Calculated properties

r2SCAN predicts that strontium iron niobate (No. 123) (+3% biaxial strain in the (110) plane) has a magnetization M of 0.5 μB per atom.
HSEsol gives NaLiMn2O4 (No. 3) (-3% uniaxial strain along [001]) a magnetization M of 0.0 μB per atom.
r2SCAN+rVV10 gives Li3VNi3O8 (No. 166) a magnetization M of 0.3 μB per atom.
PBE+U gives NaLiCr2O4 (No. 3) a magnetization M of 0.0 μB per atom.
rev-vdW-DF2 predicts that Ir3Co7 (No. 156) (at 5 GPa) has a magnetization M of 1.1 μB per atom.
LAK predicts that Mn2SSe (P-6m2) (+1% uniaxial strain along [1-100]) has a magnetization M of 0.0 μB per atom.
PBEsol gives hexagonal erbium disilicide (-1% biaxial strain in the (0001) plane) a magnetization M of 0.7 μB per atom.
r2SCAN gives Lu3CoO6 (Cmc21) a magnetization M of 0.4 μB per atom.
PBE+U gives MgTl2CrF7 (Ima2) a magnetization M of 0.3 μB per atom.
PBEsol gives dicalcium ruthenate (No. 64) (+0.75% uniaxial strain along [010]) a magnetization M of 0.2 μB per atom.
r2SCAN predicts that perovskite rubidium trifluoromanganate (+1.6% biaxial strain in the (001) plane) has a magnetization M of 0.0 μB per atom.
LDA (VWN) predicts that Mn2Co4SiSb (No. 166) has a magnetization M of 1.2 μB per atom.
PBEsol predicts that a sheet of FeRhO4 has a magnetization M of 0.4 μB per atom.
RPBE gives rock-salt CrN (Fm-3m) (remark: not the ground state) a magnetization M of 1.3 μB per atom.
PBEsol predicts that WVO4 (No. 65) has a magnetization M of 0.3 μB per atom.
PBE gives rock-salt TmAs (Fm-3m) a magnetization M of 0.8 μB per atom.
PBE predicts that Co2Cu2InGa (P-6m2) has a magnetization M of 0.4 μB per atom.
PW91 gives EuRh2As2 (No. 139) (on the lattice of EuFe2As2) a magnetization M of 1.4 μB per atom.
r2SCAN gives MnBi2Te4 (No. 166) (-4.5% uniaxial strain along [11-20]) a magnetization M of 0.7 μB per atom.
PBEsol gives Ba2CuTeO6 (No. 87) (on the lattice of Sr2CuTeO6) a magnetization M of 0.1 μB per atom.
revTPSS gives CuZnO2 (No. 115) a magnetization M of 0.2 μB per atom.
revPBE gives CrMoC2 (No. 123) (on the lattice of CrTaC2) a magnetization M of 0.5 μB per atom.
HSE03 predicts that CrAuO2 (R-3m) (at 10 GPa) has a magnetization M of 0.8 μB per atom.
revPBE gives fcc elemental iron (remark: not the ground state) a magnetization M of 1.2 μB per atom. When Fe (fcc, Fm-3m) is measured, the saturation moment per atom is 2.5 μB (film, metastable fcc, epitaxial, high-spin, lattice constant 3.65 A).
PBEsol predicts that B2 ErZn (+2% uniaxial strain along [110]) has a magnetization M of 1.2 μB per atom.
PBE+U gives CsNiFeF6 (No. 74) a magnetization M of 0.0 μB per atom.
PBEsol gives CaCu5-type LaNi5 (P6/mmm) (at 4 GPa) (remark: doubtful) a magnetization M of 0.2 μB per atom.
PBE predicts that NbMn2Al (Fm-3m) (spins alternating (111) planes) has a magnetization M of 0.0 μB per atom.
PBE+rVV10L gives ZrTiFe2H2 (No. 38) a magnetization M of 0.1 μB per atom.
HSE06 gives a freestanding sheet of MnBi2S4 a magnetization M of 0.7 μB per atom.
PBE predicts that PbRuO3 (No. 221) has a magnetization M of 0.3 μB per atom.
WC gives CoNi3B2 (No. 42) (-2% uniaxial strain along [001]) a magnetization M of 0.1 μB per atom.